Crystal, Symmetry, Theory, Remark, Magnetic moment [μ_B/atom]
rhombohedral Bi2InSe4, R-3m, r2SCAN+rVV10, -, 0.00
monoclinic C48Mg31Nb, Cm, r2SCANh, the magnetic order is undecided, 0.01
monoclinic molybdenum(IV) oxide, -, r2SCAN, -, 0.00
rhombohedral BiGeTe3, R-3, rev-vdW-DF2, -, 0.00
cubic AuBiSr2, Fm-3m, r2SCAN+rVV10, -, 0.00
monoclinic Fe3Ir8, C2/m, r2SCAN, -, 0.00
hexagonal CuO2Zr4, P6_3/mmc, r2SCAN, -, 0.00
monoclinic CeCuNi, C2/m, r2SCAN, the magnetic order is undecided, 0.00
orthorhombic GeNiTa, Pnma, r2SCAN, -, 0.00
monoclinic CuZr, P2_1/m, r2SCAN+rVV10, -, 0.00
KGaTe2, Fdd2, HSE06, -, 0.00
Y2Co3Ru3B4, P2/m, r2SCAN, -, 0.08
triclinic CuF11NaZr2, P-1, r2SCAN+U, the magnetic order is undecided, 0.07
Sr4CaO5, R-3m, r2SCAN+rVV10, -, 0.00
Sr4GaSb, Pnma, r2SCAN+rVV10, -, 0.00
cubic AlMn3, Fm-3m, r2SCAN, the magnetic order is undecided, 0.94
rhombohedral Ba3IrO9Ru2, R-3m, r2SCAN, -, 0.00
monoclinic strontium dialuminate (SrAl4O7), C2/c, HSE06, -, 0.00
monoclinic CuPd6Te, C2/m, r2SCAN, -, 0.00
rhombohedral magnesium nitride chloride (Mg2NCl), R-3m, r2SCAN+rVV10, -, 0.00
monoclinic titanium triselenide (TiSe3), P2_1/m, rev-vdW-DF2, -, 0.00
trigonal AlHSiSr, P3m1, r2SCAN, -, 0.00
SrNi2Zn, Pmma, r2SCAN, -, 0.00
triclinic MoO4Tm, P-1, r2SCAN, 4f moments left out, 0.00
monoclinic Ca2Cl5In, P2_1/c, r2SCAN+rVV10, -, 0.00
orthorhombic BiGaO3, Pnma, r2SCAN+U+rVV10, -, 0.00
TlDy6S4, C2/m, r2SCAN, 4f moments left out, 0.00
orthorhombic silver tetraiodobismuthate (AgBiI4), Imma, r2SCAN, -, 0.00
monoclinic Ag7Cd16Ga8NaS32, Cm, r2SCANh, -, 0.00
tetragonal AgCu2Lu2, P4/mbm, r2SCAN, -, 0.00
orthorhombic dicobalt nitride (Co2N), Pnnm, r2SCAN, -, 0.00
Ra3SiO5, I4/mcm, r2SCAN, -, 0.00